Crystal  Functional  Remark  Result
aluminum-doped 4H-SiC with a doping concentration of 10^16.4 cm⁻³, annealed at 1200 °C after growth at 2200 °C, an anion share of 1 and a hydrogen pressure of 10^−1 bar  Ours   (r2SCAN)  hydrogen from H2 or its compound with the anion, whichever gives it the lower chemical potential  log₁₀ of the hole density in cm⁻³ 16.27; EA − EV 0.160 eV; log10 of the compensating charge density in cm⁻³ 13.71; thermodynamic supersaturation -2.78 eV
aluminum-doped 4H-SiC with a doping concentration of 10^20 cm⁻³, annealed at 1200 °C after growth at 2200 °C, an anion share of 1 and a hydrogen pressure of 10^−1 bar  HSE06 defect energies in mass action  hydrogen from H2 or its compound with the anion, whichever gives it the lower chemical potential  log₁₀ of the hole density in cm⁻³ 18.92; thermodynamic supersaturation -0.280 eV